Simulation summary

At the r2SCAN meta-GGA level, WMn3Al4Si4 (space group P4/nmm) shows an enthalpy of formation of -0.26 eV atom⁻¹. At the r2SCAN meta-GGA level, LaAuGe (space group P63mc) shows an enthalpy of formation of -0.98 eV atom⁻¹. At the r2SCAN meta-GGA level, MnTaN (space group P4/nmm) shows an enthalpy of formation of -0.78 eV atom⁻¹. At the r²SCAN+rVV10 level, CdSb2 (space group Pna21) (spin-unpolarized) shows an enthalpy of formation of -0.02 eV atom⁻¹.